Simulation summary

According to r²SCAN+U shifted to the HSE06 gap, MnVO4 (Cmcm) has a refractive index at 589 nm (along a) of 2.32, a refractive index at 589 nm (along b) of 2.44 and a refractive index at 589 nm (along c) of 2.25.
At the r²SCAN shifted to the HSE06 gap level, K2Zn5P4 (Cmcm) shows a refractive index at 589 nm (along a) of 3.42, a refractive index at 589 nm (along b) of 3.57 and a refractive index at 589 nm (along c) of 3.53.
According to r²SCAN+rVV10 shifted to the HSE06 gap, Ba4AsSe2I (P2/m) has a refractive index at 589 nm (at 47° from c) of 2.48, a refractive index at 589 nm (along b) of 2.51 and a refractive index at 589 nm (at 28° from a) of 2.68.
At the r²SCAN+rVV10 shifted to the HSE06 gap level, Tl2MnGaSe4 (I-4) shows a refractive index at 589 nm (across c) of 3.08 and a refractive index at 589 nm (along c) of 2.84.
According to r²SCAN shifted to the HSE06 gap, Ga2GeO4 (Ama2) has a refractive index at 589 nm (along a) of 1.89, a refractive index at 589 nm (along b) of 1.86 and a refractive index at 589 nm (along c) of 1.94.
At the r²SCAN shifted to the HSE06 gap level, LaBS3 (C2/m) shows a refractive index at 589 nm (at 35° from c) of 2.66, a refractive index at 589 nm (at 37° from a) of 2.76 and a refractive index at 589 nm (along b) of 2.78.
At the r²SCAN shifted to the HSE06 gap level, Na3Sc3RhO8 (R-3m) shows a refractive index at 589 nm (across c) of 1.92 and a refractive index at 589 nm (along c) of 1.89.
At the r²SCAN+rVV10 shifted to the HSE06 gap level, Bi5O7I (Ibca) shows a refractive index at 589 nm (along a) of 2.45, a refractive index at 589 nm (along b) of 2.47 and a refractive index at 589 nm (along c) of 2.41.
At the r²SCAN+rVV10 shifted to the HSE06 gap level, SrLaCuSe2S (Cmcm) shows a refractive index at 589 nm (along a) of 2.75, a refractive index at 589 nm (along b) of 2.71 and a refractive index at 589 nm (along c) of 2.75.
At the r²SCAN+rVV10 shifted to the HSE06 gap level, RbAlUS4 (P-1) shows a refractive index at 589 nm (nearly perpendicular to the ab plane) of 2.17, a refractive index at 589 nm (at 44° from a) of 2.35 and a refractive index at 589 nm (at 36° from b) of 2.38.
At the r²SCAN+U shifted to the HSE06 gap level, CaVP2O7 (P-1) shows a refractive index at 589 nm (at 15° from c) of 1.70, a refractive index at 589 nm (nearly perpendicular to the bc plane) of 1.71 and a refractive index at 589 nm (at 10° from b) of 1.72.
At the r²SCAN shifted to the HSE06 gap level, Rb2YCu3F12 (C2) shows a refractive index at 589 nm (at 22° from a) of 1.54, a refractive index at 589 nm (along b) of 2.65 and a refractive index at 589 nm (at 55° from c) of 3.73.